Calculated properties

Q: What does a mean-field microkinetic model on rev-vdW-DF2 (worse than guessing on published processes) give for thermal AB-cycle ALD of TaSi2 (A = Ta(CH3O)5, B = SiH3Cl) on Si-terminated TaSi2(10-12) (doses: 10 Pa for 2 s then 100 Pa for 10 s, with 5 s purges) (remark: this model missed its lab check; growth from the precursor alone may be false; the model has no sink for the precursor's carbon, so any that stays limits growth; saturation is unsure, as dense layers rebuild the surface; no growth of TaSi2, with solid SiC favoured; that may be false, as this functional puts deposition too far uphill)?
A: The net Si deposition per ALD cycle at 400 °C is 0.17 atoms/nm² and the net Ta deposition per ALD cycle at 400 °C is 0.084 atoms/nm².

Task: estimate the r²SCAN result for C on O's site in beta-Ga2O3 (space group C2/m) (charge -2, at a 4-fold site of O, Cs symmetry, local vibrational mode: the only one, mainly a stretch of Ga-C).
Answer: proportion of the vibrational mode's kinetic energy localised on the carbon of the defect 0.88 and kinetic energy fraction of the mode localized on a Ga neighbor at 1.86 Å from the defect C 0.04

Task: estimate the r²SCAN-D4//ωB97X-D3(BJ) result for the gas-phase dissociation HfH(NMe2) → Hf(NMe2) + H (remark: not checked against measurements; the spin-orbit correction may lower a closed shell slightly too much).
Answer: bond dissociation energy at 0 K 2.96 eV

Q: What does ωB97X-D3(BJ) give for gaseous FeOBr2 (name: dibromooxoiron)?
A: The Fe partial atomic charge (Hirshfeld) is 0.47 e, the O partial atomic charge (Hirshfeld) is -0.21 e, the q_Hirshfeld per Br atom is -0.13 e, the Hirshfeld spin on Fe is 3.18, the Hirshfeld spin on O is 0.51 and the Hirshfeld spin population ρ_spin of each Br is 0.15.

Task: estimate the ωB97M-V//ωB97X-D3(BJ) result for the gas-phase dissociation GaMe2(AsH3)⁻ → GaMe(AsH3) + CH3⁻ (remark: not checked against measurements).
Answer: energy change on dissociation at 0 K 2.33 eV

Task: estimate the transition-state theory on r²SCAN+rVV10 result for the reaction O-H* + Hf(NEtMe)4 → O-Hf(NEtMe)3* + HNEtMe (Hf(NEtMe)4 = tetrakis(ethylmethylamido)hafnium) on amorphous Si2N2O surface model with NH2, OH and NH groups at respective areal densities of 1.7, 3.4 and 3.4 nm⁻² (lateral cell area 1.18 nm², under 10 Pa of gas) (remark: this method missed its lab check on sticking probabilities; an upper limit; its edge-sharing tetrahedra may be unusually reactive; no saddle was found; one patch of a glass that a learned potential made; the slab has a lower form).
Answer: log10 of the probability of reaction per gas-surface collision at 250 °C 0.0

Q: What does r²SCAN give for the C_Al–C_O center in α-alumina (charge -3, C1 symmetry, atom: the other of the defect's two C, with 1 C and 1 Al as neighbours)?
A: The on-site IFC along the stiffest principal axis (rest of the lattice fixed) is 83.5 eV/Å², the self-force constant along the middle principal axis with the rest of the lattice frozen is 14.6 eV/Å² and the lowest eigenvalue of the single-atom Hessian (all other atoms frozen) is 10.3 eV/Å².

Q: What does rev-vdW-DF2 give for the reaction Me-amd* → CH3NC(CH2)NCH3* + H* on Ru(10-11) (Me-amd: N,N'-dimethylacetamidinate) (remark: not checked against measurements)?
A: The energy change of the surface reaction, each species adsorbed on its own is -0.18 eV.

Task: estimate the rev-vdW-DF2 result for an adlayer of atomic Al on Ir(111) (1.03 nm² cell).
Answer: electron work function at a surface coverage of 7.8 nm⁻² 4.50 eV, adsorbate Bader charge, averaged over the adlayer, at 7.8 adsorbates/nm² 1.14 e, electron work function at a surface coverage of 9.7 nm⁻² 4.55 eV, adsorbate Bader charge, averaged over the adlayer, at 9.7 adsorbates/nm² 1.10 e, electron work function at a surface coverage of 11.6 nm⁻² 4.60 eV and adsorbate Bader charge, averaged over the adlayer, at 11.6 adsorbates/nm² 1.05 e

Q: What does transition-state theory on HSE06-D3(BJ)//r²SCAN+rVV10 give for the reaction O-[C3H9Si]* + Mo(NtBu)2(NMe2)2 → O-Mo(NtBu)2(NMe2)* + [C3H9Si]NMe2 (Mo(NtBu)2(NMe2)2 = bis(tert-butylimido)bis(dimethylamido)molybdenum) at a full inhibitor layer of (dimethylamino)trimethylsilane (bound by SiMe3(NMe2) + H* → SiC3H9* + C2H7N; 2.8 per nm²) on amorphous SiO2 film surface with an areal OH density of 4.1/nm² (lateral cell area 1.45 nm², under 10 Pa of gas) (remark: not checked against measurements; from a constrained structure, not a true saddle; one patch of a glass that a learned potential made; the slab has a lower form; with estimated vibrations)?
A: The log10 of the site-normalised net rate (s⁻¹) at 150 °C, parallel reactions not considered is -31.7, the log10 of the site-normalised net rate (s⁻¹) at 250 °C, parallel reactions not considered is -27.2 and the log10 of the site-normalised net rate (s⁻¹) at 350 °C, parallel reactions not considered is -24.1.

Task: estimate the HSE06 at r²SCAN's lattice result for the point defect B_i in silicon (Si) (charge +1, C3v symmetry, local vibrational mode: the only one).
Answer: harmonic wavenumber for a supercell of 64 lattice sites with single-k-point sampling 748 cm^-1

Task: estimate the r²SCAN+rVV10 result for monoclinic (P21/c) HfO2 with Gd on 12.5% of the cation sites and compensating vacancies on 3.12% of the O sites (clamped to the polar phase's (111) plane at +2% biaxial strain, in its own lowest orientation, one quasi-random Hf28Gd4O62 cell) (remark: not checked against measurements; 4f levels left out).
Answer: calculated Eg (counting any defect levels) 4.2 eV

Task: estimate the TASK result for N on O's site with added H near the interface of amorphous Al2O3 on bixbyite In2O3(001) (7.2 Å into the bixbyite In2O3 from interface 1) (remark: one site in one model; a metastable level in HSE06; the passivant doesn't stay bonded at the defect; the same calculation in HSE06 missed its lab check).
Answer: +3/+2 ionization level above the VBM of bixbyite In2O3 0.71 eV, +2/+1 ionization level above the VBM of bixbyite In2O3 0.26 eV and +1/0 ionization level above the VBM of bixbyite In2O3 0.15 eV

Q: What does LDA on r²SCAN+rVV10 geometries give for the 180° domain wall on (11-20) in wurtzite ZnO (the armchair inversion boundary, at -2% biaxial strain across the polar axis) (remark: not checked against measurements)?
A: The σDW is 248.4 mJ/m² and the DW migration barrier (whole wall, one step) is 191.4 mJ/m².

Task: estimate the r²SCAN+rVV10 on rescaled rev-vdW-DF2 geometries result for a single O dopant replacing a host atom 3.7 Å under the Cu(110) surface (O moves off-site on relaxation) (remark: the same calculation in rev-vdW-DF2 missed its lab check on pure metals).
Answer: incorporation energy of O in place of Cu (vs. gaseous H2O less H2 for O, crystalline Cu for the removed atom) 2.60 eV

Task: estimate the r²SCAN result for interstitial Ta in zinc-blende GaP (space group F-43m) (remark: the spin is unsure; a lower state may be missing).
Answer: no. of unpaired e⁻ (charge +4) 1, no. of unpaired e⁻ (charge +3) 0.0, no. of unpaired e⁻ (charge +2) 3, no. of unpaired e⁻ (charge +1) 2, no. of unpaired e⁻ (charge 0) 1 and no. of unpaired e⁻ (charge -1) 0.0

Task: estimate the HISS result for interstitial O in amorphous In-Ga-Zn oxide (In:Ga:Zn = 3:1:1) (at a site where it rests at charge 0 as a peroxide ion, with O bonded to Zn at 2.01 Å, Zn at 2.01 Å, Zn at 2.09 Å, and O bonded to Zn at 1.95 Å, In at 2.42 Å, Zn at 2.46 Å) (remark: a learned potential made the glass; not checked against measurements, and a related check on crystals missed; a single hole may be bound too weakly; one site in one model).
Answer: effective correlation energy U_eff -1.22 eV

Task: estimate the r²SCAN result for an O atom (bonded to 2 Ga and 1 Zn; 2.77 Å from the defect) at an O vacancy holding one H (charge +1; as H on metal; the missing O was bonded to 3 In and 1 Zn; nearest metals Zn at 2.0 Å, In at 2.0 Å, In at 2.7 Å, In at 3.1 Å and Ga at 3.3 Å) in amorphous InGaZnO4 (cooled at 3 K/ps) (remark: not checked against measurements; a learned potential made the glass; without the cell's charged background, about 0.2 eV higher per unit of positive charge; with the core hole its sign may differ).
Answer: initial-state oxygen 1s core-electron binding energy minus its mean value in the film without defects 0.09 eV and defect-induced initial-state shift in the O 1s binding energy of the same atom 0.07 eV

Task: estimate the ωB97M-V//ωB97X-D3(BJ) result for the gas-phase dissociative electron attachment e⁻ + Ni(MeCp)(OH) → Ni(MeCp) + OH⁻ (remark: not checked against measurements).
Answer: thermochemical reaction threshold ΔE(0 K) 2.32 eV

Task: estimate the r²SCAN+rVV10 result for Hf0.5Zr0.5O2, tetragonal, S.G. P42/nmc, cation sites 3.12% Ge and 3.12% Ti (cell and ions relaxed to zero stress, single Hf15Zr15GeTiO64 SQS cell) (remark: the cell is held, and may deform if free).
Answer: mean Born effective charge on Ge atoms 3.91 e, mean Born effective charge on Hf atoms 5.31 e, mean Born effective charge on Zr atoms 5.40 e, mean Born effective charge on Ti atoms 5.14 e and mean Born effective charge on O atoms -2.65 e

Q: What does transition-state theory on r²SCAN+rVV10 give for the reaction N-H* + PH3 → N-PH2* + H2 on a-Si3N4 with 4.3 NH2/nm² and 4.3 NH/nm² (lateral cell area 1.16 nm², under 10 Pa of gas) (remark: this method missed its lab check on sticking probabilities; its edge-sharing tetrahedra may be unusually reactive; one patch of a glass that a learned potential made; the slab has a lower form)?
A: The log10 of the pre-exponential factor for the reaction from the adsorbed state in s⁻¹ at 250 °C is 10.9 and the common logarithm of the forward reaction rate coefficient (per second, from the adsorbed state) at 250 °C is -11.3.

Task: estimate the HSE result for O-vacancy defect in an a-Ga-Zn-O film composition of Ga:Zn = 1:2 (atomic) (simulation cell of 156 atoms, sample ID 5) (remark: a learned potential made the glass; not checked against measurements).
Answer: long-range migration enthalpy Em from the ground-state site, q = +2 1.60 eV

Q: What does transition-state theory on rev-vdW-DF2//r²SCAN+rVV10 give for the reaction Ru(tmm)(CO)3 → Ru(tmm)(CO)2* + CO* (Ru(tmm)(CO)3 = tricarbonyl(trimethylenemethane)ruthenium) at a full inhibitor layer of acetic acid (bound by AcOH → C2H3O2* + H*; 3.2 per nm²), less one molecule per cell, on clean C54-TiSi2(001) surface (lateral cell area 1.57 nm², under 10 Pa of gas) (remark: not checked against measurements; a spectator ligand has slipped on or left its metal; from a constrained structure, not a true saddle; its electronic state is in doubt; the product can fall back, so it assumes a further step that takes 1 s; the slab has a lower form; with estimated vibrations)?
A: The log10 of the site-normalised net rate (s⁻¹) at 150 °C, parallel reactions not considered is -12.9, the log10 of the site-normalised net rate (s⁻¹) at 250 °C, parallel reactions not considered is -13.3 and the log10 of the site-normalised net rate (s⁻¹) at 350 °C, parallel reactions not considered is -13.6.

Task: estimate the r²SCAN result for the point defect V_Si in orthorhombic hafnium disilicide (HfSi2) (space group Cmcm, orthorhombic) (remark: not checked against measurements).
Answer: migration volume ΔVm (∥ a) 2.0 Å3, attempt frequency for hops along the a axis (Vineyard theory) 43 THz and modulus of the transition state's imaginary vibrational frequency for the jump along the a axis 4.1 THz